{"formula": "Pb5Pd6Ba3", "sg": "#71", "xc": "r2SCAN", "bulk modulus K [GPa]": 57}